{"compound": "Hf2NiN", "space_group": "Cmcm", "method": "r2SCAN", "interband ε2 (3 eV)": 10, "interband ε2 (5 eV)": 6.1}
{"compound": "C4H6MnN6O3", "space_group": "P21/c", "method": "r²SCAN+rVV10", "electron mass within layers [m_e]": 3.2, "electron density of states mass [m_e]": 5.8, "effective density of conduction states at 300 K [per cm³]": 3.5e+20, "distance to the next conduction band of its spin [eV]": 0.08, "hole density of states mass [m_e]": 21, "effective density of valence states at 300 K [per cm³]": 2.5e+21}
{"compound": "orthorhombic Ba2Cu3Au", "space_group": "Fmmm, #69", "method": "r2SCAN", "colour CIELAB (L*)": 74, "colour CIELAB (a*)": 5, "colour CIELAB (b*)": 0.00, "colour CIELAB (C*)": 5}
{"compound": "orthorhombic ScMnGa", "space_group": "Imma, #74", "method": "r2SCAN", "reflectance (450 nm) [%]": 45, "reflectance (550 nm) [%]": 47, "reflectance (633 nm) [%]": 54, "reflectance (650 nm) [%]": 54}
{"compound": "cubic Cs2TlVBr6", "space_group": "Fm-3m, #225", "method": "r²SCAN+U+rVV10", "net moment [μB per atom]": 0.0}
{"compound": "CuPdTeO6", "space_group": "C2/c", "method": "r²SCAN+U", "volume [Å³ per atom]": 11}
{"compound": "K2AuAs", "space_group": "Cmcm", "method": "r²SCAN+rVV10", "shear modulus [GPa]": 12.3, "Young's modulus [GPa]": 31.8, "Poisson ratio": 0.29, "density [g/cm³]": 5.08, "hydrostatic bulk modulus [GPa]": 24.8, "universal anisotropy index": 1.6}
{"compound": "tetragonal FeRh5In4", "space_group": "P4/mmm, #123", "method": "r2SCAN", "mean Bader basin volume (Fe) [Å³]": 10.6, "mean Bader basin volume (Rh) [Å³]": 17.7, "mean Bader basin volume (In) [Å³]": 14.9}
{"compound": "rhombohedral Ba2AlRuO6", "space_group": "R-3m, #166", "method": "r2SCAN", "bulk modulus [GPa]": 137}
{"compound": "Sc3Hf3MnSb2", "space_group": "P-62m", "method": "r2SCAN", "electrons per atom (filled shells, Sc 3d)": 1.8, "band centre from the Fermi level (filled shells, Sc 3d) [eV]": -1.54, "electrons per atom (filled shells, Hf 5d)": 3.1, "band centre from the Fermi level (filled shells, Hf 5d) [eV]": -1.69, "electrons per atom (filled shells, Mn 3d)": 5.7, "band centre from the Fermi level (filled shells, Mn 3d) [eV]": -2.32}
{"compound": "hexagonal Mn3C", "space_group": "P6_322, #182", "method": "r2SCAN", "field gradient Vzz (Mn) [×10²¹ V/m²]": -7.68, "field gradient's asymmetry (Mn)": 0.33, "quadrupole coupling size (Mn) [MHz]": 61.3, "highest NQR line (Mn) [MHz]": 18.0, "field gradient Vzz (C) [×10²¹ V/m²]": -0.38, "field gradient's asymmetry (C)": 0.78}
{"compound": "LaNi2Cu", "space_group": "R-3m", "method": "r2SCAN", "unscreened plasma energy of free electrons [eV]": 4.70, "least unscreened plasma energy over polarisations [eV]": 2.95, "lowest plasmon [eV]": 8.34, "plasmonic quality −ε1/ε2 at 633 nm": 0.14, "sunlight absorbed by an opaque piece [%]": 40, "daylight through a 10 nm film [%]": 26}